Q: What does r2SCAN+rVV10 give for the Mo/o-ZrO2/Mo stack in short circuit ((001)-oriented Pca2_1 film, (110)-oriented metal) (8 cation planes thick, bcc Mo strained to fit the film, abrupt single-domain model, polarization counted from cubic fluorite, with 1 O added for each outermost cation at its top interface, polarized toward the top interface, planes counted from the interface that the polarization points away from) (remark: not checked against measurements)?
A: The mean Bader charge per cation in cation plane 7 is 2.68 e and the mean Bader charge per cation in cation plane 8 is 2.59 e.

Task: estimate the r2SCAN ΔSCF on r2SCAN+rVV10 geometries result for a surface Hf atom (bonded to 6 O, and to O of the adsorbate; 1.5 Å below the adsorbate-free surface's top heavy atom; one of 2 alike) beside intact adsorbed Hf(OtBu)4 on hydroxylated monoclinic HfO2(-111) surface (2.3 terminal OH/nm², 2.3 bridging OH/nm²) (adsorbed at a surface density of 0.57 × 10¹⁴ per cm²) (remark: its lab check passed, but had no case like this; its calibration, in a metal, may not carry over; less sure for a transition metal in a compound).
Answer: Hf 4f7/2 binding energy (referenced to the vacuum level of the adsorbate-free surface, calibrated to one measured line) 21.32 eV

Task: estimate the DFT-HSE06 result for Pt interstitial migration in alpha-quartz GeO2 in #152 (path: the lowest for long-range travel along one line, charge 0) (remark: not checked against measurements).
Answer: diffusion energy barrier 0.69 eV

Task: estimate the HSE06 on r2SCAN geometries result for an O atom (bonded to 2 Ga and 1 Zn; 3.19 Å from the defect) at interstitial H (charge +1; as a hydroxyl; nearest metals Ga at 2.4 Å, Ga at 2.5 Å, Ga at 2.6 Å, Zn at 2.9 Å and Zn at 3.1 Å) in Ga-Zn-O in the amorphous phase (Ga:Zn at. ratio 1:1) (remark: such values missed their lab check; a learned potential made the glass; includes a lasting rearrangement of the glass; the sign means little, as η is near 1).
Answer: ¹⁷O quadrupolar coupling constant C_Q -4.46 MHz

Q: What does optB86b-vdW on r2SCAN geometries give for vacancy-mediated Pd diffusion in NbN in #187 (replacing nitrogen, with a nitrogen-site vacancy as its partner) (remark: not checked against measurements; the host rearranges differently round the pair and the lone vacancy)?
A: The Eb(solute–vacancy), with Eb > 0 for attraction is 0.67 eV.

Q: What does LAK on r2SCAN geometries give for a Zn atom (bonded to 5 O; to 4 O without the defect; 1.94 Å from the defect) at an O vacancy (charge +2; the missing O was bonded to 1 In and 3 Zn; nearest metals Zn at 1.9 Å, Zn at 2.1 Å, In at 2.5 Å, Zn at 2.6 Å and Zn at 3.1 Å) in amorphous InGaZnO_x (In/Ga/Zn molar ratio 2/1/3) (remark: such values missed their lab check; a learned potential made the glass)?
A: The nuclear quadrupole coupling constant C_Q of ⁶⁷Zn is 24.5 MHz.

Q: What does HSE06 on r2SCAN geometries give for an O atom (bonded to 5 Zn at 2.01 to 2.13 Å) in amorphous Ga-Zn oxide (Ga:Zn = 1:5) (defect-free, quenched sample 3) (remark: such values missed their lab check; a learned potential made the glass)?
A: The ¹⁷O quadrupolar coupling constant C_Q is 2.60 MHz.

Q: What does optB88-vdW//rev-vdW-DF2 give for the reaction Co(Me-amd)2(g) + 7/4 SiH(CH3)3(g) → Co(s) + 7/4 Si(CH3)3(N(C(CH3)(NCH3))(CH3))(g) + 1/4 N2(g) + CH4(g) (Me-amd: N,N'-dimethylacetamidinate) (remark: this method missed its lab check, putting depositions too far uphill)?
A: The ΔEel for the reaction is -2.73 eV, the free energy change of the reaction at 200 °C, 1 bar of each gas is -2.60 eV, the free energy change of the reaction at 300 °C, 1 bar of each gas is -2.60 eV and the free energy change of the reaction at 400 °C, 1 bar of each gas is -2.60 eV.

Task: estimate the r2SCAN+rVV10 result for the reaction Al(CH3COO)2* + F* → Al vacancy + AlF(CH3COO)2(g) at a top Al atom (originally bonded to 3 O and 3 F) on fluorinated alpha-Al2O3(0001), 15.3 F/nm² (1.37 nm^2 surface supercell) (remark: not checked against measurements).
Answer: energy change on desorption of the etch product 3.00 eV

Task: estimate the r2SCAN+rVV10 result for the ligand transfer Cl* + CF3COOH → CF3COO* + HCl, which hands CF3COO to a top Co atom (originally bonded to 5 Cl) on CoCl2(10-14) facet (1.49 nm^2 surface supercell) (remark: not checked against measurements).
Answer: binding energy of the reactant on the surface before reaction (negative if bound) -0.87 eV, net reaction energy including product desorption, relative to the separated reactants 0.25 eV, reaction energy before product desorption, relative to the separated reactants -0.10 eV, desorption energy of the volatile product 0.35 eV and ΔEr between separated reactants and separated products, surface in its lowest-lying structure found 0.13 eV

Task: estimate the r2SCAN+rVV10 result for a 6-atom Sb cluster on bare CoSi2(111), ending in a Si-Co-Si trilayer (lowest form found, unreacted with the surface) (remark: this method missed its lab check; a larger cell may hold a lower, longer shape).
Answer: binding energy per atom relative to isolated adatoms (positive = bound) -0.59 eV, reaction energy for cluster(N) → cluster(N−1) + isolated adatom, all adsorbed -1.52 eV, cohesive energy per atom of the adsorbed cluster, including its bonding to the surface, vs. free atoms (positive = bound) 3.42 eV, energy to split into supported clusters of 4 and 2 atoms -1.97 eV and energy to split into supported clusters of 3 and 3 atoms -2.48 eV

Q: What does rev-vdW-DF2 give for Pd in place of one Si atom 4.5 Å below the Si-terminated IrSi(011) surface (axes b < a < c) (remark: this method missed its lab check on pure metals; a whole plane shifted sideways, so it may depend on the slab's size)?
A: The substitution energy E_sub (Pd on the Si site, elemental solid reference states) is 3.02 eV.

Q: What does HISS give for a nearest-neighbor P_Si–V_N pair in beta-Si3N4 in #176 (at the N site with 3 Si neighbors (average distance 1.74 Å), spin moment 0 μB in the 0 charge state and 1 μB in the -1 charge state) (remark: one charge is never the lowest (negative U); such values missed their lab check)?
A: The E(q = 0, Req of q = -1) − E(q = 0, Req of q = 0) is 1.17 eV, the Huang-Rhys parameter for charge state 0, from the relaxed geometry of charge state -1 is 20, the effective phonon energy ħΩ in charge state 0, along the 0/-1 configuration coordinate is 51 meV, the E(q = -1, Req of q = 0) − E(q = -1, Req of q = -1) is 1.06 eV, the Huang-Rhys parameter for charge state -1, from the relaxed geometry of charge state 0 is 19 and the effective phonon energy ħΩ in charge state -1, along the 0/-1 configuration coordinate is 51 meV.

Q: What does ωB97M-V//ωB97X-D3(BJ) give for gaseous Mg(iPr)2 (name: diisopropylmagnesium) (remark: not checked against measurements)?
A: The vertical ionization potential is 7.59 eV, the first adiabatic ionization energy is 7.13 eV, the EA (adiabatic) is 0.17 eV and the vertical detachment energy (VDE) of the anion is 0.61 eV.

Task: estimate the ωB97M-V/SMD//B3LYP-D4 with no outer waters result for the [Zr(H3SiO4)2(H2O)6]²⁺ complex in water (dodecahedral, singlet, ligand bound by 2 O, protonated at O ×6; ligand, in any protonation state: silicate).
Answer: ligand O–Zr Wiberg bond order 0.80, lowest Zr–OH2 Wiberg bond index 0.29 and max Wiberg BO for Zr–aqua bonds 0.35

Task: estimate the LAK on r2SCAN geometries result for an O atom (neighbours Zn at 2.00 Å (which has 4 O), In at 2.08 Å (3 O), In at 2.10 Å (4 O); 3.73 Å from the defect) at an O vacancy holding one H (charge 0; as H on metal; the missing O was bonded to 2 In and 2 Zn; nearest metals Zn at 1.8 Å, Zn at 2.1 Å, In at 2.5 Å, In at 2.8 Å and In at 3.1 Å) in In-Zn-O in the amorphous phase (In:Zn at. ratio 2:1) (remark: a learned potential made the glass; it may ionize in a larger cell; this form is never the stable one in HSE06).
Answer: s-orbital spin population in the atom's PAW sphere 0.008 electrons and atomic p spin population (PAW sphere) 0.083 electrons

Task: estimate the DFT-HSE06 result for Ta_i in 4H-SiC (4H polytype, charge +2, spin 1/2, about Cs symmetry, nucleus: Ta with 6 C at 2.03 to 2.50 Å and 5 Si at 2.26 to 2.51 Å, part of the defect and with the most spin) (remark: transition-metal guests' couplings missed their lab check; much of the isotropic part may be the PAW potential's error; the PAW potential made test molecules' isotropic parts too large; the orbital term is left out, and may be large; the isotropic part lacks core polarization; in a test radical the isotropic part was over 25% off the all-electron value).
Answer: isotropic hyperfine coupling constant of ¹⁸¹Ta -175 MHz

Task: estimate the DFT-PBEsol result for the band of the C-C stretch of CH bonded to two C and Mo (mixed with the C-C stretch of CH bonded to two C and two Mo; bend of CH bonded to two C and two Mo; one mode per cell) at the reacting site after the step RuCp2 → Ru(C5H5)* + C5H5* on uncovered (110) face of molybdenum (supercell cross-section 1.1 nm²) (remark: such values missed their lab check in r2SCAN+rVV10; the product may have lower forms).
Answer: harm. freq. 974 cm⁻¹

Task: estimate the DD-PBE0 on HSE06 geometries result for a nearest-neighbor Mn_Ga–S_N pair in GaN (charge +1, spin 2, about Cs symmetry, nucleus: Ga with 4 N at 1.94 to 1.98 Å, 3.13 Å from the atom with the most spin, mean of 2 alike) (remark: the isotropic part lacks core polarization).
Answer: isotropic hyperfine parameter a(⁶⁹Ga) 11.2 MHz and Ga-69 dipolar hyperfine constant A_dip (A∥ = A_iso + 2A_dip) 0.64 MHz

Q: What does DFT-r2SCAN give for Co substituting for Al at the Σ9 (221)[1-10] symmetric tilt grain boundary in CsCl-type NiAl (substituting for Al 0.2 Å from the boundary plane, one solute atom per 0.74 nm²) (remark: not checked against measurements)?
A: The segregation energy relative to a substitutional site in bulk NiAl (negative = favorable segregation) is -0.21 eV.

Task: estimate the DFT-r2SCAN result for a nearest-neighbor Hf_Al–V_Al pair in AlN (charge -2, atom: Hf with 5 N at 1.93 to 2.49 Å, part of the defect).
Answer: ground-state Bader charge of Hf 2.27 e

Task: estimate the r2SCAN+rVV10 on rescaled rev-vdW-DF2 geometries result for subsurface interstitial S under the Sc-terminated ScSi(010) surface (axes c < a < b, 1.7 S atoms/nm², most stable site 2.15 to 4.3 Å deep) (remark: the same calculation in rev-vdW-DF2 missed its lab check on pure metals; metastable, as a structure with a displaced host atom lies over 1 eV lower).
Answer: energy of absorption of sulfur with respect to gaseous H2S minus H2 (negative when exothermic) 0.50 eV and energy relative to the S adatom 2.79 eV

Task: estimate the LDA on r2SCAN+rVV10 geometries result for a free-standing rutile (P42/mnm) TiO2(110) slab with 6 cation layers (2×1 cell with bare faces: 2 In substituted for Ti, 1 V_O, 38 Å² cell, dopant layer = 2nd cation layer from the surface) (remark: the same calculation in r2SCAN+rVV10 missed its lab check).
Answer: In segregation energy relative to the film centre, negative when favourable -0.202 eV per In

Q: What does PBEsol ΔSCF on r2SCAN+rVV10 geometries give for an N atom (in C2H8N, which has no bond to the surface; bonded to 2 H and 2 C; donating 2 H bonds to O) of reacted HNMe2 (turned into C2H8N (with H from the slab, with no bond to the surface)) on hydroxylated α-quartz SiO2(10-10) with 7.6 vicinal silanol groups per nm² (adsorbed at a surface density of 0.76 × 10¹⁴ per cm²) (remark: not checked against measurements; other products may be lower)?
A: The core-level N 1s binding-energy shift relative to N bonded to H and 2 C in gaseous HNMe2 is 2.12 eV.